{"formula": "fcc Cu Σ5 (210)[001] symmetric tilt GB with H on an interstitial site", "case": "one H atom per 0.14 nm² of boundary, pulled along its normal at 0 K with the lateral lattice held, 30-site bicrystal 3.6 Å across at its narrowest with boundaries 12 Å apart, strain counted from the clean bicrystal's length", "xc": "DFT-r2SCAN", "remark": "not fully relaxed", "radius of the largest empty sphere between nuclei at 15% strain [Å]": 2.4, "largest lateral relative displacement of neighbouring atom pairs at 15% strain [Å]": 1.6}